Compound & Symmetry & Method & Calculated E$_{gap}$ [eV] \\
\hline
Cs1 Rh2 Te6 Zn1 & P$\bar{3}$1m & r²SCAN & 0.00 \\
tetragonal SiS$_{2}$ & I$\bar{4}$2d & HSE06 & 3.94 \\